First-principles data

## PtHfSe3Te in C2/m, 2D sheet, N = 2 layers
r2SCAN+rVV10 results
work function φ: 4.80 eV

## GeSeTe in C2/m, 2D sheet, 1 monolayer
r2SCAN+D3(BJ)+SOC results
cleaving energy: 0.37 J m⁻²

## Al2Ga5As7 in Imm2, neutral Al vacancy (V_Al), 28-atom host supercell
DFT-PBEsol results
calculated HOMO-LUMO energy gap ΔE_HL: 0.000 eV

## In2Pd7Sr3 in C2/m, neutral Pd vacancy (V_Pd) (6-fold site), 36-atom supercell, referenced to the pure elements
DFT-PBEsol results
formation enthalpy: 1.92 eV

## Al6P5As in C222, S replacing As (S_As), substituted fraction x = 1/6
TASK results
calculated largest E_g near the Fermi energy: 2.299 eV
calculated HOMO-LUMO energy gap ΔE_HL: 0.000 eV

## Co2MoSi3 in R3m, Ge substituting for Si (site 1 of 3), 1 in 12
DFT-PBEsol results
ΔE_sub: 0.59 eV

## YLa6S8 in I4/mmm, neutral Y-on-La antisite defect (Y_La), 30-atom supercell, referenced to the pure elements
r2SCAN+D3(BJ)-ATM results
formation enthalpy: 0.36 eV

## CrCoLi2O4 in P2/m, Fe replacing Co (Fe_Co), substituted fraction x = 1/8
DFT-PBEsol results
net spin magnetic moment per cell: 5 μ_B
highest spin magnetic moment among all atomic sites: 3.719 μ_B

## Ag3SF2 in C2/m, Br replacing S (Br_S), substituted fraction x = 1/5
DFT-PBEsol results
density of states N(E) averaged over approximately E_F ± 0.4 eV: 0.292 states/eV per atom

## purple plague (AuAl2) in Fm-3m, Sc substituting for Au, 1 in 16
DFT-HSE06 results
remark: doubtful
ΔE_sub: 2.40 eV

## MgLa2O4 in Cmce
DFT-r2SCAN results
V/N: 13.7 Å³ per atom

## Zn3Cd3S5Se in P1, neutral Zn vacancy (V_Zn) (site 1 of 3), 24-atom host supercell
DFT-r2SCAN results
remark: doubtful: the moment doesn't fit the electron count, so bands are partly filled on this k-mesh
net spin magnetic moment per cell: 1.322 μ_B
highest spin magnetic moment among all atomic sites: 0.249 μ_B

## In4Al2As5Sb in P3m1, neutral Sb interstitial, 36-atom cell
DFT-r2SCAN results
calculated HOMO-LUMO energy gap ΔE_HL: 0.000 eV

## Pt4MoHfSi6 in Pm, neutral O in an interstitial position (O_i), 24-atom host supercell
OFR2 results
density of states N(E) averaged over approximately E_F ± 0.4 eV: 0.238 states/eV per atom

## (010)-oriented Al3GaInSb5 surface in Imm2, slab thickness = 6.6 Å
DFT-HSE06 results
calculated smallest direct gap: 0.925 eV

## ZnCuTi6 in P4/mmm
HISS results
density of states N(E) averaged over approximately E_F ± 0.4 eV: 0.851 states/eV per atom

## V4FeGe3 in I4/mcm, (100) surface, 9.4 Å film
r2SCAN+rVV10 results
remark: doubtful
work function φ: 4.60 eV

## akimotoite (MgSiO3) in R-3, Sb replacing Si (Sb_Si), substituted fraction x = 1/8
DFT-PBEsol results
calculated largest E_g near the Fermi energy: 2.933 eV
calculated HOMO-LUMO energy gap ΔE_HL: 0.214 eV
experiment: undoped MgSiO3 (enstatite, Pbca): band gap 8.8 eV (300 K, normal-incidence specular reflectance)

## InGa2AsSb2 in Imm2, (010) surface, 12.9 Å film
DFT-HSE06 results
calculated bandgap: 1.16 eV

## (001)-oriented AlAg6 surface in C2/m, slab thickness = 18.8 Å
mBEEF results
remark: doubtful: it includes the strain energy of another functional's geometry
surface energy σ: 0.84 J m⁻²

## AuRh2Y5 in Fmmm, Pd replacing Au (Pd_Au), substituted fraction x = 1/4
HISS results
density of states N(E) averaged over approximately E_F ± 0.4 eV: 0.641 states/eV per atom

## (11-20)-oriented Cu2AgPt surface in R-3m, slab thickness = 6.8 Å
DFT-r2SCAN results
surface energy σ: 1.59 J m⁻²

## NbAu2 in I4/mmm, (001) surface, 12.1 Å film
rVV10+SOC results
work function φ: 4.73 eV

## Ir3Mn in I4/mmm, neutral Ir vacancy (V_Ir) (site 2 of 2), 32-atom supercell, Mn-rich conditions
r2SCAN+rVV10 results
remark: doubtful: it includes the strain energy of another functional's geometry
formation enthalpy: 1.92 eV